SevenNet-l3i5 (machine-learned potential) predicts that TiNbNi$_2$Zn$_2$ in No. 164 (-1.5% (0001) biaxial strain) has a cell volume per atom of 14 Å3/atom.
r²SCAN gives K2AgMnBr6 in C2/m (spins alternating (001) planes) a total magnetic moment per atom of 0.0 μB per atom.
PET-OMat-S (machine-learned potential) gives ordered BeSn$_{0.5}$Ge$_{0.5}$P$_{0.5}$As$_{1.5}$ in No. 1 a cell volume per atom of 21 Å3/atom.
r²SCAN+SOC gives ZrNbHg6 in Amm2 (remark: doubtful: it includes the strain energy of another functional's geometry) a formation energy per atom of 0.0 eV/atom.